Formula & Symmetry & System & Functional & Result \\
\hline
BaRuV2O8(10-10) surface & P-3m1 & 14.3-Å-thick slab & HISS & net magnetic moment μ 0.2 μB/atom \\
MgHg2Te3 & Imm2 & (100) surface, 9.2 Å film & r2SCAN & E_vac − E_CBM 4.0 eV \\
Sc3PdAg2 & P4/mmm & - & PET-OMat-S (machine-learned potential) & frequency of the lowest Γ-point optical mode (negative values denote imaginary frequencies) 71.07 cm^-1 \\
Ba3Sr2In4 & P-3m1 & - & MACE-MPA-0 (machine-learned potential) & E_form -0.4 eV atom⁻¹ \\
CaMgLaAg & P4mm & indium on the magnesium site, site fraction 1/8 & HSE06 & substitution energy -1.0 eV \\
SmC3O6H3 & R3m & neutral oxygen self-interstitial, calculated in a cell of 26 atoms & r2SCAN & density of states within about 0.4 eV of the Fermi energy 0.059 states/eV per atom; near-EF spin polarization 80.58 %; net spin magnetization integrated over the cell 10 μ_B; largest local spin magnetic moment μ_spin 4.847 μ_B \\
Au2Cu3Zn3 & Pmmm & - & HSE06 & density of states within about 0.4 eV of the Fermi energy 0.225 states/eV per atom \\
InGaWO6 & P-421m & (100) surface, 7.0 Å film & r2SCAN & surface energy γ 1.0 J m-2 \\